According to PBEsol, a Co3 Cu1 Ni3(0001) slab in P6₃/m (10.0 Å thick film) has a net magnetization of 0.99 μB/atom.

According to PBEsol, Al5 Cu1 Ni4 in P4/mmm has a cell volume per atom of 12.0 Å³ per atom.